DFT results

| compound | space group | case | theory | wavenumber of the lowest-lying optical phonon at the Brillouin zone centre (negative if imaginary) [1/cm] |
|---|---|---|---|---|
| Y2Ga3N5 | #139 | constrained to the Y2Sc3N5 lattice | MACE-MPA-0 (machine-learned potential) | -318.6 |